Formula & Space group & Functional & Remark & Enthalpy of mixing ΔH$_{mix}$ from the C2/m end members Sb$_{2}$AsTe$_{2}$ and Sb$_{2}$AsSe$_{2}$ [meV atom⁻¹] \\
\hline
AsSb$_{2}$SeTe & C2/m, No. 12 & MACE-MPA-0 (machine-learned potential) & doubtful: it includes the strain energy of another functional's geometry & 4.325 \\
As$_{2}$Sb$_{4}$SeTe$_{3}$ & Cm, No. 8 & HSE06+D3(BJ) & doubtful: it includes the strain energy of another functional's geometry & 8.564 \\